Pt3Rh4 [#44]; r²SCAN (remark: doubtful: it includes the strain energy of another functional's geometry); E_form: -0.01 eV atom⁻¹
YRu2Cd3 [P6/mmm]; GGA-PBEsol; E_form: 0.15 eV atom⁻¹